Cl2 Cs2 F4 Pt1 (I4/mmm, #139), -1% axial strain in the [001] direction; r2SCAN; static dielectric constant κ 5.9
Sr3Al2MoO9 (P-3m1); PBEsol; static dielectric constant κ 26.3